Calculated properties

H-terminated Si(100)-(2×1) (one H per dimer atom), band of the umbrella of CH3 bonded to O (3 modes per cell) at the reacting site after the step Si-H* + Hf(OMe)4 → Si-Hf(OMe)3* + MeOH, computational cell 1.2 nm² in area
functional: DFT (PBEsol)
remark: not checked against measurements; the product may have lower forms; rough, from few k-points
infrared intensity (per cell, summed over both in-plane directions): 18 km/mol

SiH$_{2}$CH$_{3}$* dissociation into CH$_{3}$* and SiH$_{2}$* on Pt(111)
functional: harmonic transition-state theory on RPBE//rev-vdW-DF2
remark: the path may rise further; only an estimate, as no saddle converged; further bonds break past the saddle
log10 of the forward rate constant in s⁻¹ (200 °C): 12.0
log10 of the forward rate constant in s⁻¹ (300 °C): 12.0
log10 of the forward rate constant in s⁻¹ (400 °C): 12.0
log10 of the backward rate constant in s⁻¹ (300 °C, per site at unit coverages): 9.0

the reaction NiCp(NO)* → Ni(cyclo[CCHCHCHCH])(NO)* + H* on Ni-terminated δ-Ni2Si(100) (axes b < a < c) precovered with 13.4 Si per nm², 1.05 nm² cell
functional: optB88-vdW//rev-vdW-DF2
remark: the same calculation in rev-vdW-DF2 missed its lab check on clean surfaces' barriers; the surface itself rearranges
energy of the transition state relative to the gas-phase reactant: -1.13 eV

hydroxylated wurtzite ZnO(0001) (5.6 bridging OH/nm²), surface O atom (bonded to H and 2 Zn; accepting an H bond from O; 0.1 Å above the adsorbate-free surface's top heavy atom) beside the adsorbed product of the step O-H* + Ta(NMe2)5 → O-Ta(NMe2)4* + HNMe2, adsorbed at an areal density of 0.92/nm²
functional: PBEsol ΔSCF on r²SCAN+rVV10 geometries
remark: its lab check passed, but had no case like this; the slab has an unscreened polarization field; the slab's own field lowers the top's lines by roughly 0.2 eV against the substrate's; the product may have lower forms
core-level O 1s binding energy (from the vacuum level of the adsorbate-free surface, calibrated to one measured line): 534.50 eV
core-level O 1s binding-energy shift (relative to the substrate's own line): 0.98 eV

pristine (0001) facet of β-phase Si$_{3}$N$_{4}$, C atom (bonded to 2 H, N and C; C-N 1.49 Å, C-C 1.52 Å) of intact adsorbed SiH2(NEt2)2, adsorbed at an areal density of 0.67/nm²
functional: HSE06 ΔSCF on r²SCAN+rVV10 geometries
remark: its lab check passed, but had no case like this; the surface is metastable, as it has a lower form; partly dissociated, with a bond stretched by over 18%; at best metastable, as a reacted form is lower
core-level C 1s binding energy (from the vacuum level of the adsorbate-free surface, calibrated to one measured line): 290.80 eV

IGZO [P2/m, no. 10], Sn$_{Ga}$-Zn$_{Ga}$ pair, Ga and Zn ordered in rows, charge +1, spin 1/2, about C1 symmetry, nucleus: Zn with 4 O at 1.95 to 2.11 Å, part of the defect, 2.11 Å from the atom with the most spin
functional: r²SCAN on HSE06 geometries
quadrupole coupling eQVzz/h of ⁶⁷Zn: 18.3 MHz
net spin on the atom (in its Voronoi cell): 0.002 electrons

low quartz (silica), C$_{Si}$-Li$_{i}$ pair, energetically preferred configuration in each charge state
functional: DD-r²SCAN
remark: not checked against measurements
lowest principal value of the elastic dipole (positive if it expands the crystal) (charge +1, Fermi level at the valence band top): -10.3 eV
middle principal value of the elastic dipole (positive if it expands the crystal) (charge +1, Fermi level at the valence band top): -6.2 eV
highest principal value of the elastic dipole (positive if it expands the crystal) (charge +1, Fermi level at the valence band top): -3.1 eV

4H-silicon carbide [P6$_{3}$mc, no. 186], Vac$_{Si}$-H$_{i}$ pair, hexagonal Si site, spin moment 2 μB in charge state -1 and 1 μB in charge state -2, metastable in charge state -2
functional: r²SCAN + one-dimensional multiphonon theory with HSE06 coupling
remark: the spin is unsure; from an extrapolated curve; such values missed their lab check badly, and real capture can be far faster
direct multiphonon capture cross-section at 300 K (electron capture at charge -1): 1.8e-19 cm²

reaction AlH(CH3)2* → AlH(CH3)* + CH3* on Al-terminated RuAl(100) precovered with 1.9 dmbd per nm², 1.61 nm² cell, dmbd: 2,3-dimethylbutadiene
functional: harmonic transition-state theory on optB88-vdW//rev-vdW-DF2
remark: the same calculation in rev-vdW-DF2 missed its lab check on clean surfaces' barriers; the program warned about an electronic state
log10 of the backward rate constant in s⁻¹ (300 °C, per site at unit coverages): 4.8

amorphous In-Ga-Zn-O (In:Ga:Zn = 1:1:4), O atom (bonded to 2 In and 1 Ga at 1.88 to 2.24 Å), pristine structure from quench run 5
functional: HSE06 on r²SCAN geometries
remark: such values missed their lab check; a learned potential made the glass; the sign means little, as η is near 1
quadrupole coupling C_Q of ¹⁷O: -4.06 MHz

wurtzite aluminum nitride, point defect Al$_{i}$, charge +3, Cs symmetry, atom: the defect's Al, with 5 N and 5 Al as neighbours
functional: r2SCAN meta-GGA
on-site force constant (stiffest axis, with all other atoms held): 27.2 eV/Å²
on-site force constant (middle axis, with all other atoms held): 17.2 eV/Å²
on-site force constant (softest axis, with all other atoms held): 15.9 eV/Å²

adsorbate-free Co(0001) surface, ordered monolayer of the phosphonic acid C12H24F3O3P (R-PO(OH)2 → RPO3H* + ½ H2, R = 12,12,12-trifluorododecyl), surface density 4.76 molecules per nm², 1 in each cell
functional: r²SCAN+rVV10 on rev-vdW-DF2 geometries
remark: not checked against measurements; uncertain by about 0.2 μB
change in the ferromagnetic slab's spin moment on coating: 0.4 μB per molecule

indium gallium oxide (amorphous, 1 In per 2 Ga), In atom (bonded to 5 O and 1 H; to 6 O without the defect; 2.25 Å from the defect) at an O vacancy holding one H (charge +1; as H on metal; the missing O was bonded to 2 In and 2 Ga; nearest metals Ga at 1.9 Å, In at 2.1 Å, In at 2.3 Å, Ga at 2.5 Å and Ga at 3.7 Å)
functional: LAK on r²SCAN geometries
remark: such values missed their lab check, which had only other elements; a learned potential made the glass; the structure isn't a minimum in HSE06
quadrupole coupling C_Q of ¹¹⁵In: -221 MHz

pristine (110) facet of rutile-phase GeO$_{2}$, etch step Br2(g) → Br (on 1 Ge) + Br (on 1 O) (Br2 breaking its Br-Br bond), simulation box with 1.07 nm² in-plane area
functional: transition-state theory on RPBE//r²SCAN+rVV10
remark: not checked against measurements; may be too low, as electrons may enter the slab's coarsely sampled conduction band; sensitive to the slab's thickness
log10 of the rate of crossing the barrier in s⁻¹ (from the gas at 1 Torr, per free site, 250 °C): -13.2
log10 of the rate of crossing the barrier in s⁻¹ (from the gas at 1 Torr, per free site, 600 °C): -7.2

Co(CH$_{2}$CHCH$_{2}$)(CO)$_{3}$_ad on the CoSi(100) facet terminated by both Co and Si and already bearing CH$_{3}$ at a surface density of 5.1 nm⁻², slab area 1.56 × 10⁻¹⁴ cm² per cell
functional: r²SCAN+rVV10//rev-vdW-DF2
remark: the same calculation in rev-vdW-DF2 missed its lab check on clean surfaces; the slab's lower magnetic state isn't used
adsorption energy (negative if bound): -1.31 eV

gaseous Hf(O)H, name: hydridooxohafnium
functional: G0W0@ωB97X-D3(BJ)//ωB97X-D3(BJ)
remark: not checked against measurements
binding energy of occupied level 7 (counted from the highest, with levels of like energy grouped): 26.2 eV

amorphous In-Ga-Zn-O (In:Ga:Zn = 2:3:1), Ga atom (bonded to 5 O; 3.76 Å from the defect) at an O vacancy holding one H (charge -1; as H on metal; the missing O was bonded to 1 In, 2 Ga and 1 Zn; nearest metals Zn at 1.6 Å, Ga at 2.0 Å, Ga at 2.1 Å, In at 2.5 Å and Ga at 2.9 Å)
functional: r2SCAN meta-GGA
remark: not checked against measurements; a learned potential made the glass; it may ionize in a larger cell; metals trap two of the electrons, and in HSE06 such forms are almost never as stable as charge +1; without the cell's charged background, about 0.2 eV higher per unit of positive charge; with the core hole its sign may differ
initial-state Ga 1s binding-energy shift (relative to its element's mean in the defect-free film): -0.06 eV
initial-state Ga 1s binding-energy shift (relative to the same atom without the defect): 0.02 eV

beta-gallium oxide [C2/m, no. 12], Li$_{Ga}$-Li$_{i}$ pair, charge 0, spin 1/2, on the Ga site with 4 O at a mean 1.84 Å, about C1 symmetry, nucleus: Ga with 4 O at 1.81 to 1.88 Å, 1.88 Å from the atom with the most spin
functional: PBEsol on HSE06 geometries
remark: a lower, rearranged state exists
quadrupole coupling eQVzz/h of ⁶⁹Ga: -20.8 MHz
net spin on the atom (in its Voronoi cell): -0.003 electrons

gallium zinc oxide (amorphous, 1 Ga per 5 Zn), Zn atom (bonded to 4 O; 3.24 Å from the defect) at an O vacancy holding one H (charge +1; as H on metal; the missing O was bonded to 1 Ga and 2 Zn; nearest metals Zn at 1.7 Å, Zn at 1.9 Å, Ga at 2.4 Å, Zn at 2.8 Å and Zn at 2.8 Å)
functional: r2SCAN meta-GGA
remark: not checked against measurements; a learned potential made the glass; without the cell's charged background, about 0.2 eV higher per unit of positive charge; with the core hole its sign may differ
initial-state Zn 1s binding-energy shift (relative to its element's mean in the defect-free film): 0.11 eV
initial-state Zn 1s binding-energy shift (relative to the same atom without the defect): 0.04 eV

polar orthorhombic (Pca21) Hf0.5Zr0.5O2 with C on 1.56% of the anion sites and compensating vacancies on 1.56% of the O sites, stress-free, one quasi-random Hf16Zr16CO62 cell, single domain, axis 1 the long one and 3 along the polarization as counted from fluorite
functional: DFT-LDA
remark: not checked against measurements
piezoelectric constant e33: -1.21 C/m²
piezoelectric constant e31: -0.88 C/m²
piezoelectric constant e32: -1.24 C/m²
piezoelectric constant e15: -0.07 C/m²
piezoelectric constant e24: 0.92 C/m²

bixbyite yttrium oxide, point defect N$_{O}$, μ$_{tot}$(q = +1) = 0 μB, μ$_{tot}$(q = 0) = 1 μB
functional: DD-r²SCAN
remark: one charge is never the lowest (negative U); the spin is unsure; a lower electronic state was found; the host also self-traps holes; such values missed their lab check
vertical photoionization energy (hole release from charge +1): 6.53 eV

zinc blende gallium arsenide, Cu$_{Ga}$-Vac$_{As}$ pair, charge -1, atom: As with 1 Cu at 2.30 Å and 3 Ga at 2.41 to 2.43 Å, 2.3 Å from the defect
functional: r2SCAN meta-GGA
remark: the vacancy's electrons may be shared out unevenly
Bader charge of As (ground state): -0.61 e
change in the Bader charge of As (from the perfect crystal): 0.06 e

amorphous In-Ga-Zn-O (In:Ga:Zn = 1:3:2), Zn atom (bonded to 4 O and 1 H; to 5 O without the defect; 1.96 Å from the defect) at interstitial H (charge -1; as H on metal; nearest metals In at 1.9 Å, Ga at 1.9 Å, Zn at 2.0 Å, Ga at 3.1 Å and Ga at 3.3 Å)
functional: LAK on r²SCAN geometries
remark: such values missed their lab check; a learned potential made the glass; usually not the lowest form at this charge
quadrupole coupling C_Q of ⁶⁷Zn: 19.1 MHz

aqueous conversion of [Pb(C4H3O6)(H2O)]⁻ (distorted seesaw, singlet, ligand bound by 1 alcohol O, 1 alcohol OH and 1 carboxyl O, protonated at coordinated alcohol O) to [Pb(C4H3O6)]⁻ (trigonal pyramidal, singlet, ligand bound by 1 alcohol O and 2 carboxyl O, protonated at alcohol O), balanced by liquid water; ligand, in any protonation state: L-tartrate
functional: r²SCAN-D4/SMD//B3LYP-D4 with no outer waters
remark: not checked against measurements
standard Gibbs energy change at 25 °C: -10.1 kJ/mol